Formula, Space group, Case, Theory, Calculated width of the largest electronic gap close to EF [eV], Calculated HOMO-LUMO gap [eV]
KN2O2SF5, P21/m, "Se_S center, 1 out of 4", GW (G0W0 from HSE06), 6.574, 6.574
Ca2Al2O5, Ima2, -, mBEEF, 4.642, 4.642